Formula; Space group; System; Theory; Remark; Result
tetragonal molybdenum disilicide (MoSi2); I4/mmm, #139; Cl at a vacancy trap on the Si sublattice, Cl coordinated by 5 Mo and 9 Si; RPBE on rescaled r²SCAN geometries; not checked against measurements; "interstitial Cl–vacancy binding energy without zero-point correction (positive = attractive) 6.35 eV; energy released when the vacancy captures an interstitial Cl atom (positive if exothermic, with r²SCAN zero-point correction) 6.38 eV"
N-covered Rh(100) surface (atomic N adlayer); -; slab cell with a surface area of 1.16 nm²; rev-vdW-DF2; -; "mean reaction energy per adsorbate for forming the adlayer from N2(g), at 0.9 nm⁻² -0.59 eV; mean reaction energy per adsorbate for forming the adlayer from N2(g), at 3.4 nm⁻² -0.59 eV; mean reaction energy per adsorbate for forming the adlayer from N2(g), at 5.2 nm⁻² -0.55 eV; mean reaction energy per adsorbate for forming the adlayer from N2(g), at 6.9 nm⁻² -0.55 eV; mean reaction energy per adsorbate for forming the adlayer from N2(g), at 7.7 nm⁻² -0.38 eV"
S-decorated O vacancy near the Al2O3 interface on the As-terminated In0.5Ga0.5As(001) surface; -; located 1.0 Å into the amorphous Al2O3 film from interface 1, the upper As-terminated (001) In0.5Ga0.5As surface; HSE; one site in one model; "M_tot (spin) for charge state 0 0.00 μB; shortest bond length of the S atom, to Al, charge state 0 2.192 Å; IAO atomic charge of S for the defect in charge state 0 -0.43 e"
Al dopant on the Hf site at the 180° (010) domain wall in orthorhombic Pca2_1 HfO2; -; in-register polar layers, tetragonal pattern unchanged, biaxial strain +1% normal to the polar axis, defect charge -1, non-polar parent-cell position (0, 0, 0), 1 defect/53 Å² of wall, oxygen not leaving its cation tetrahedron as the wall moves; r²SCAN on r²SCAN+rVV10 geometries; not checked against measurements; ΔE‡ for motion of the undefected domain wall, same area of wall 0.330 eV
interstitial H near the interface of Al2O3 on Al0.25Ga0.75N(0001); -; 5.0 Å into the Al0.25Ga0.75N from interface 2, the N face, (000-1), of Al0.25Ga0.75N against Al2O3, bonded to 1 N at charge +1, bonded to 2 Al + 1 Ga at charge -1; TASK; "one site in one model; shallow levels aren't counted"; "stable charge state at the VBM of Al0.25Ga0.75N 1 e; stable charge state at the CBM of Al0.25Ga0.75N -1 e"
the reaction Al(CH3)2Cl* → Al(CH3)Cl* + CH3* on Al-terminated Al3Ti(110) precovered with 15.0 F per nm²; -; 1.4 nm² cell; r²SCAN+rVV10//rev-vdW-DF2; "the same calculation in rev-vdW-DF2 missed its lab check on clean surfaces' barriers; the surface itself rearranges; the layer rearranges into a higher form than its reference, and a lower one may exist; the layer has a lower arrangement that the search missed; the barrier may be too high, as the path starts above the reactants' lowest state; may include a further rebuilding of the surface"; barrier height from the adsorbed reactant to the transition state 1.42 eV
clean InP(110) surface; -; "C atom (bonded to 3 H and N; one of 8 alike) of intact adsorbed Hf(NMe2)4, θ = 0.68 nm⁻²"; HSE06 ΔSCF on r²SCAN+rVV10 geometries; its lab check passed, but had no case like this; C 1s binding energy (referenced to the vacuum level of the adsorbate-free surface, calibrated to one measured line) 290.39 eV
the aqueous oxidation of the Si-H bond of SiH2(GeH3)-H (a cluster model of SiGe) by H2O2 with HF; -; 3 further explicit waters, etchant at 1 mol/L, its parts already together, an alternative to the lowest path found, one-step oxidation; LC-ωPBE-D3(BJ)/SMD//B3LYP-D4; this method missed its lab check; effective activation Gibbs energy at 25 °C (maximum rise above the lowest preceding minimum, reactants included) 183.3 kJ mol⁻¹
HBr/m-WO3(001) at a coverage of 1.8 HBr per nm², starting from the clean surface; -; 1.08 nm² slab cell; r²SCAN+rVV10; -; "valence band edge of the top half of the slab, referenced to the vacuum level -7.19 eV; conduction band edge of the slab's upper half on the absolute (vacuum) scale -6.33 eV"
amorphous In-Zn-O with In:Zn = 1:5; -; "O atom (bonded to 2 In and 2 Zn; 2.96 Å from the defect) at an O vacancy holding two H (charge 0; as two H on metals; the missing O was bonded to 4 Zn; nearest metals Zn at 1.7 Å, Zn at 2.0 Å, Zn at 2.1 Å, Zn at 2.6 Å and In at 3.1 Å)"; r²SCAN; "not checked against measurements; a learned potential made the glass; with the core hole its sign may differ"; "O 1s BE shift (initial state only) vs. mean O BE of the defect-free film 0.16 eV; O 1s binding energy shift in the initial-state approximation, relative to the same atom without the defect 0.21 eV"
initially bare Al(111), then modified (added O: 10.9 per nm²); -; recoil ejection of Al from the surface, kick along the outward normal to the Al atom, which has 9 Al-Al and 3 Al-O bonds to the surface and lies 0.68 Å below the highest atom, 0.83 nm² cell at 0 K, one trajectory after a recoil of 9.519 eV; r²SCAN molecular dynamics; -; "net upward shift of the aluminum atom 6.62 fs into the trajectory 0.54 Å; net upward shift of the aluminum atom 13.46 fs into the trajectory 1.08 Å; net upward shift of the aluminum atom 19.24 fs into the trajectory 1.53 Å; net upward shift of the aluminum atom 26.53 fs into the trajectory 2.06 Å; net upward shift of the aluminum atom 33.54 fs into the trajectory 2.51 Å; net upward shift of the aluminum atom 43.32 fs into the trajectory 3.04 Å"
splitting of SiH2(CH3)2* into co-products SiH2CH3* and CH3* on the (111) face of nickel; -; -; harmonic transition-state theory on RPBE//rev-vdW-DF2; "the path may rise further; it probably has a faster way to split; only an estimate, as no saddle converged; further bonds break past the saddle; the reactant is unbound in this method, so this means little"; "log10(k1/s⁻¹), forward step, T = 200 °C 10.4; log10(k1/s⁻¹), forward step, T = 300 °C 10.7; log10(k1/s⁻¹), forward step, T = 400 °C 10.8"